Simulation summary

We ran DFT (r2SCAN) on ZrTiPd2Sn2 [Pm, monoclinic] and found that its theoretical E_gap is 0.55 eV.

We ran r²SCAN+U+rVV10 on Cu2FeI4 [I-42m, tetragonal] and found that its me* in the ab plane is 20 m₀ and its electron effective mass along c is 6.7 m₀.

We ran DFT (r2SCAN) on Sc2Se [Pnma, orthorhombic] and found that its magnetic moment is 0.09 μB/atom.

We ran r²SCAN+U+rVV10 shifted to the HSE06 gap on PbMn2Br6 [C2/m, monoclinic] and found that its long-wavelength refractive index is 2.04, its ion-clamped dielectric constant is 4.16, its refractive index at a wavelength of 589 nm is 2.11, its optical birefringence (λ → ∞) is 0.109, its optical anisotropy Δn (589 nm) is 0.127 and its reciprocal dispersive power is 21.

We ran DFT (r2SCAN) on Ba2CuSbO6 [I4/mmm, tetragonal] and found that its principal component of the electric field gradient at the barium site is 1.37 ×10²¹ V/m², its asymmetry parameter of the electric field gradient at Ba is 0.00, its Ba quadrupolar coupling constant CQ (absolute value) is 7.80 MHz, its highest NQR transition frequency for Ba is 3.90 MHz, its principal component of the electric field gradient at the copper site is -17.8 ×10²¹ V/m² and its asymmetry parameter of the electric field gradient at Cu is 0.00.

When Tb2GeB2O8 [Pbcn] is calculated with DFT (r2SCAN), the C11 is 341 GPa, the C12 is 119 GPa, the C13 is 94.9 GPa, the C22 is 273 GPa, the C23 is 87.6 GPa and the C33 is 194 GPa.

We ran DFT (r2SCAN) on Rb2CuClF3 [Aea2] and found that its μ_0M_s is 0.080 T.

When Hf2NbZn6 [P6/mmm, hexagonal] is calculated with DFT (r2SCAN), the ⟨V_Bader⟩(Hf) is 15.3 Å^3, the ⟨V_Bader⟩(Nb) is 16.6 Å^3 and the ⟨V_Bader⟩(Zn) is 16.2 Å^3.

We ran r²SCAN shifted to the HSE06 gap on AgMgInF6 [P42nm, tetragonal] and found that its long-wavelength refractive index is 1.50, its ion-clamped dielectric constant is 2.25, its refractive index at a wavelength of 589 nm is 1.51, its optical birefringence (λ → ∞) is 0.022, its optical anisotropy Δn (589 nm) is 0.023 and its reciprocal dispersive power is 58.

We ran DFT (r2SCAN) on MgNi2Pt9 [P4/mmm, tetragonal] and found that its volume scaling exponent of the magnetic moment is 1.09 and its hydrostatic bulk modulus is 236 GPa.

We ran DFT (r2SCAN) on ScCrIr2Sb2 [Pmn21, orthorhombic] and found that its principal component of the electric field gradient at the scandium site is 0.51 ×10²¹ V/m², its asymmetry parameter of the electric field gradient at Sc is 0.62, its Sc quadrupolar coupling constant CQ (absolute value) is 2.71 MHz, its highest NQR transition frequency for Sc is 0.558 MHz, its principal component of the electric field gradient at the chromium site is -0.32 ×10²¹ V/m² and its asymmetry parameter of the electric field gradient at Cr is 0.80.

We ran DFT (r2SCAN) on NbCuSi [Pnma] and found that its atomic volume is 13.9 Å3/atom.

We ran r²SCAN+rVV10 on AcOI [P4/nmm, tetragonal] and found that its CBM effective mass is 0.55 m₀.

When Er2Pd2In [P4/mbm] is calculated with DFT (r2SCAN), the interband contribution to ε2 at 3 eV is 10 and the interband contribution to ε2 at 5 eV is 6.2.

When C26H30N12O8 [P-1] is calculated with r²SCAN+rVV10, the avg. Bader charge (C) is 0.71 e, the avg. Bader charge (H) is 0.24 e, the avg. Bader charge (O) is -1.25 e and the avg. Bader charge (N) is -1.30 e.

When Ca2ZnAsP [Cmc21] is calculated with DFT (r2SCAN), the avg. Bader charge (Ca) is 1.43 e, the avg. Bader charge (Zn) is 0.40 e, the avg. Bader charge (As) is -1.56 e and the avg. Bader charge (P) is -1.69 e.